Simulation summary

Compound & Symmetry & Theory & Optical reflectivity R at 450 nm [%] & Optical reflectivity R at 550 nm [%] & Optical reflectivity R at 633 nm [%] & Optical reflectivity R at 650 nm [%] \\
\hline
In₂NbTa₃C₂ & P3m1 & DFT (r2SCAN) & 48 & 46 & 45 & 45 \\